DFT results

[ωB97X-D3(BJ)] gas-phase ScBr3 + AlCl3 ligand-exchange product complex before dissociation into ScBr2Cl and AlBrCl2, 2S+1 = 1: Sc-Br distance (bond that the reaction breaks) = 4.80 Å, Sc-Br Mayer bond order (bond that the reaction breaks) = 0.00, Al-Cl distance (bond that the reaction breaks) = 2.25 Å, Al-Cl Mayer bond order (bond that the reaction breaks) = 0.70, Sc-Cl distance (bond that the reaction forms) = 2.45 Å, Sc-Cl Mayer bond order (bond that the reaction forms) = 0.61
[ωB97X-D3(BJ)] abstraction ScBr3(g) + SiH3(g) → ScBr2(g) + SiH3Br(g): Sc-Br distance (reacting bond in the first reactant) = 2.41 Å, Sc-Br Mayer bond order (reacting bond in the first reactant) = 1.12, Hirshfeld charge on the Sc in the first reactant = 0.59 e
[ωB97X-D3(BJ)] gas-phase silylation reaction ScBr3 + SiH4 → Sc(SiH3)Br2 + HBr: Sc-Br distance (reacting bond in the first reactant) = 2.41 Å, Sc-Br Mayer bond order (reacting bond in the first reactant) = 1.12, Hirshfeld charge on the Sc in the first reactant = 0.59 e, H-Si distance (reacting bond in the second reactant) = 1.48 Å, H-Si Mayer bond order (reacting bond in the second reactant) = 0.96
[ωB97X-D3(BJ)] ScBr3 + SiH2Cl2 → ScBr2Cl + SiH2BrCl ligand-exchange transition state in the gas phase, on the S = 0 spin surface: Sc-Br distance (breaking bond) = 2.54 Å, Sc-Br Mayer bond order (breaking bond) = 0.67, Si-Cl distance (breaking bond) = 2.36 Å, Si-Cl Mayer bond order (breaking bond) = 0.62, Sc-Cl distance (forming bond) = 2.43 Å, Sc-Cl Mayer bond order (forming bond) = 0.61